Computed values

| Crystal | Case | Method | Remark | ⁷¹Ga quadrupole coupling C_Q (eQV_zz/h) [MHz] | Quadrupolar asymmetry |
|---|---|---|---|---|---|
| melt-quenched amorphous InGaZnO$_4$ (quench rate 3 K/ps) | Ga atom (with a share of the trapped electrons; neighbours O at 1.86, 1.89 and 2.14 Å; nearest metal Zn at 2.49 Å; 1.63 Å from the defect) at an O vacancy (charge 0; the missing O was bonded to 1 In, 1 Ga and 2 Zn; nearest metals Ga at 1.6 Å, Zn at 1.9 Å, Zn at 2.5 Å, In at 2.5 Å and Ga at 3.5 Å) | DFT-r2SCAN | such values missed their lab check; a learned potential made the glass | 26.5 | 0.47 |